Simulation summary

Ta₀.₈Ba₀.₂O₂.₂/4H-SiC interface | r2SCAN with hybrid band edges (remark: a learned potential made the glass; this method failed a lab check: barrier for electrons) | electron barrier: 0.326 eV
SrTiO₃(100) covered by TaSb₂(001) | r2SCAN+rVV10 (remark: this method failed a lab check: work of separation) | work of separation: 2.08 J/m²
Pd(001) on YAlO₃(100) | r2SCAN+rVV10 | spacing: 1.90 Å
MgTe(112̄0) covered by Y₃Ge₅(010) | r2SCAN+rVV10 with HSE06 band edges (remark: this method failed a lab check: a barrier's change between two metals on one substrate) | electron barrier: 1.41 eV | hole barrier: 1.70 eV